At the DFT (r2SCAN) level, the empty Mo site on the Si-terminated C11b MoSi2(101) surface (ideal surface with the energetically preferred termination) (remark: not checked against measurements; its lowest form is Si vacancy plus Si on Mo's site; a lower path may exist; may depend on the cell's size; may not be converged with the cell's size; uses lower magnetic states in which it wasn't relaxed; this ideal face wouldn't be stable in equilibrium) shows a magnitude of the saddle's imaginary frequency (across [010]) of 3.2 THz.